{"formula": "trigonal FeMnNi (11-20)", "sg": "No. 156", "case": "film 6.1 angstroms in thickness", "xc": "DFT (PBE)", "remark": "doubtful: it includes the strain energy of another functional's geometry", "surface formation energy [J/m2]": 2.87}
{"formula": "tetragonal N3Ti2Zr (110)", "sg": "No. 139", "case": "film 6.6 angstroms in thickness", "xc": "DFT (PBE)", "surface formation energy [J/m2]": 1.19}
{"formula": "rhombohedral CdHgTe2 (11-20)", "sg": "No. 160", "case": "film 9.2 angstroms in thickness", "xc": "rVV10", "remark": "doubtful: it includes the strain energy of another functional's geometry", "surface formation energy [J/m2]": 0.31}
{"formula": "tetragonal NNb (110)", "sg": "No. 109", "case": "film 13.4 angstroms in thickness", "xc": "r2SCAN meta-GGA", "surface formation energy [J/m2]": 2.95}
{"formula": "monoclinic Co3O6Pd2Pt (100)", "sg": "No. 12", "case": "film 9.8 angstroms in thickness", "xc": "PET-OMAD-S (machine-learned potential)", "surface formation energy [J/m2]": 1.87}
{"formula": "monoclinic Al3Ga2InN6 (010)", "sg": "No. 8", "case": "film 4.8 angstroms in thickness", "xc": "PET-OMat-S (machine-learned potential)", "surface formation energy [J/m2]": 1.94}
{"formula": "orthorhombic C3HfTa2 (001)", "sg": "No. 71", "case": "film 4.8 angstroms in thickness", "xc": "r2SCAN+rVV10", "remark": "doubtful: it includes the strain energy of another functional's geometry", "surface formation energy [J/m2]": 4.35}
{"formula": "beta-AuSe (010)", "sg": "No. 12", "case": "film 3.8 angstroms in thickness", "xc": "DFT (PBEsol)", "surface formation energy [J/m2]": 0.63}
{"formula": "tetragonal O2Sn (110)", "sg": "No. 122", "case": "film 10.3 angstroms in thickness", "xc": "r2SCAN meta-GGA", "remark": "doubtful: it includes the strain energy of another functional's geometry", "surface formation energy [J/m2]": 0.39}
{"formula": "orthorhombic Al4Cu (001)", "sg": "No. 71", "case": "film 14.0 angstroms in thickness", "xc": "EAM (force field)", "surface formation energy [J/m2]": 1.02}
{"formula": "rhombohedral As4Ga5P (11-20)", "sg": "No. 160", "case": "film 4.0 angstroms in thickness", "xc": "DFT (PBE)", "surface formation energy [J/m2]": 0.45}
{"formula": "MnCo2Pd", "sg": "P4mm", "case": "(110) surface, 5.8 Å film", "xc": "PET-OMat-S (machine-learned potential)", "surface formation energy [J/m2]": 1.90}
{"formula": "Sc3In2N5", "sg": "C2/m", "case": "(100) surface, 4.6 Å film", "xc": "DFT (PBEsol)", "surface formation energy [J/m2]": 2.40}
{"formula": "orthorhombic Fe5Ni (010)", "sg": "No. 65", "case": "film 3.9 angstroms in thickness", "xc": "DFT (PBEsol)", "surface formation energy [J/m2]": 2.71}
{"formula": "orthorhombic As3BGa2 (100)", "sg": "No. 44", "case": "film 5.7 angstroms in thickness", "xc": "revPBE+D3(BJ)", "remark": "doubtful: it includes the strain energy of another functional's geometry", "surface formation energy [J/m2]": 1.05}
{"formula": "fluorite-type CoSi2", "sg": "Fm-3m", "case": "(111) surface, 9.3 Å film", "xc": "DFT-LDA", "remark": "doubtful: it includes the strain energy of another functional's geometry", "surface formation energy [J/m2]": 1.87}